Computed values

crystal	symmetry	case	functional	remark	result
intermetallic Ir₄Co₃Ru₂	Imm2	-	HSE06	doubtful: it includes the strain energy of another functional's geometry	E_mix (ref. Ir₄Co₅ and Ir₄Ru₅, both I4/mmm) 350.2 meV atom⁻¹
NiAs-type SnCu	P63/mmc	Sb substituting for Sn, 1 in 16	SG4	-	substitutional energy 0.18 eV
perovskite yttrium scandate (001)	-	5.4 Å film	PBEsol	-	ionization energy 5.83 eV
intermetallic Hf₂FeNi₆	C2/m	-	r2SCAN	-	average distance d_avg from Ni to the 8 nearest atoms 2.504 Å
Zr6NbC7	R-3m	neutral C vacancy (site 4 of 4), 42-atom cell, from the pure elements	r2SCAN+SOC	doubtful: it includes the strain energy of another functional's geometry	defect formation enthalpy ΔHf 1.16 eV
intermetallic Ti₃Co₂Cu₃ (10-10)	P-62m	11.2 Å film	SevenNet-l3i5 (machine-learned potential)	-	surface energy per unit area 2.31 J m-2
intermetallic Ca₄Zn₃In (100)	I4/mmm	7.8 Å film	r2SCAN	-	workfunction 3.29 eV
intermetallic Ni₃CuSn₃ (010)	Cm	6.1 Å film	PBEsol	-	workfunction 4.48 eV
intermetallic Sr₂CaAu (110)	Pnma	9.4 Å film	r2SCAN+D3(BJ)	-	workfunction 2.64 eV
Rb₂K₄Tl₂SeCl₇	P1	middle pair	MACE-MPA-0 (machine-learned potential)	-	pairwise interaction energy ΔE_int (positive = repulsive) -0.363 eV
TlTaF₆ (thallium tantalum fluoride)	R-3m	(11-20) face, 11.6 Å film	PBEsol	-	calculated Eg (direct) 5.210 eV
LiN3	C2/m	-	r2SCAN	-	average electron effective mass 1.38 m₀
intermetallic Mg₂FeGa₃ (010)	Cmcm	8.5 Å film	optPBE-vdW	doubtful	near-EF spin polarization -38.21 %
HfZrTiPtS₈	P2/m	-	LDA	doubtful: it includes the strain energy of another functional's geometry	E_mix (ref. Zr₂TiPtS₈ and Hf₂TiPtS₈, both P2/m) 0.214 meV atom⁻¹
AlInGa₂As₄ (aluminum indium gallium arsenide)	P-42m	-	PBEsol	-	volume 24.0 Å3/atom
CoNiInSb	Pmma	neutral In-on-Sb antisite, 32-atom cell, from the pure elements	r2SCAN	doubtful: it includes the strain energy of another functional's geometry	defect formation enthalpy ΔHf 0.52 eV